formula & space group & theory & mean Sr–neighbor distance (12 nearest neighbors) [Å] & mean Ca–neighbor distance (12 nearest neighbors) [Å] \\
\hline
SrCa3Au4P4 & C2/m & DFT-r2SCAN & 3.235 & 3.179 \\